Simulation summary

Formula, Symmetry, System, Method, Remark, Formation energy [eV]
ZrPtSi2, Pmma, "neutral Zr-on-Pt antisite, 32-atom cell, from the pure elements", LDA, -, 0.75
InSb3Te6, -, "neutral Te on the Sb site (TeSb) (site 1 of 3) in a sheet, 20 atoms per supercell, pure elements as reference", r2SCAN, doubtful: it includes the strain energy of another functional's geometry, 1.02
WMoS3Te, Imm2, "neutral S-on-Te antisite, 24-atom cell, from the pure elements", PBE+D3(BJ), -, -1.42
In4AsSb3, R3m, "neutral Sb vacancy (site 3 of 3), 32-atom cell, from the pure elements", MACE-MPA-0 (machine-learned potential), -, 1.67
InNa3O2, Pmmm, "neutral O vacancy (next to 2 In and 4 Na), 24-atom cell, from the pure elements", MACE-MPA-0 (machine-learned potential), -, 1.88
TiMo3S8, P-6m2, "neutral Mo-site vacancy (VMo) (site 1 of 2), 36 atoms per supercell, pure elements as reference", r2SCAN, doubtful: it includes the strain energy of another functional's geometry, 7.07
TaNbS3Se, P3m1, "neutral Nb-site vacancy (VNb), 24 atoms per supercell, pure elements as reference", LDA, doubtful: it includes the strain energy of another functional's geometry, 6.04
Sc2ZnSiO6, P21/c, "neutral Si-on-Zn antisite, 40-atom cell, from the pure elements", MACE-MPA-0 (machine-learned potential), -, 0.30
Hf2TaS5Se, P3m1, "neutral Ta on the Hf site (TaHf) (site 2 of 2), 36 atoms per supercell, pure elements as reference", PET-MAD-S 1.6 (machine-learned potential), doubtful: it includes the strain energy of another functional's geometry, 1.83
Tl3AsSe2S, Cm, "neutral Se-site vacancy (VSe), 28 atoms per supercell, pure elements as reference", PBEsol, doubtful: it includes the strain energy of another functional's geometry, 1.47
Si6C5Ge, P1, "neutral C vacancy (site 1 of 5), 24-atom cell, from the pure elements", PBEsol, -, 1.00
Ti3Se4, P63/m, "neutral Se-site vacancy (VSe) (4-fold site), Se-rich environment, 28 atoms per supercell", r2SCAN, doubtful: it includes the strain energy of another functional's geometry, 3.98